DFT results

r2SCAN meta-GGA run on Sc6SiS4 (space group Cmcm) finished: L* = 70, CIE 1976 a* coordinate = 9, CIELAB b* (+ yellow, − blue) = 4, colour coordinate C* (CIELAB) = 10
r2SCAN meta-GGA run on Zr2Pd3Al (space group P63/mmc) finished: L* = 80, CIE 1976 a* coordinate = 0.00, CIELAB b* (+ yellow, − blue) = -1, colour coordinate C* (CIELAB) = 1